Calculated properties

MACE-MPA-0 (machine-learned potential) predicts that CuSbSe2O8 (Pm) has a volume of 16 Å³/atom. LAK gives zincblende SiSn a volume of 28 Å³/atom.